bilayer of MoSSe (S-Mo-Se from the bottom) sliding from AbA BcB to AbA CaC stacking, sites lettered from the bottom, anions in capitals; r2SCAN+rVV10 (remark: not checked against measurements); magnitude of the electrostatic potential step across a lone MoSSe layer on this lattice 0.741 V; change in the electrostatic potential step (top vacuum minus bottom vacuum) 106.7 mV; switchable 2D sheet polarization (half the size of the change in dipole per area normal to the plane) 0.472 pC/m; interlayer binding energy (in AbA BcB stacking) 21.79 meV/Å²; sliding barrier (out of AbA BcB stacking) 17.75 meV per unit cell; sliding barrier per area (out of AbA BcB stacking) 1.958 meV/Å²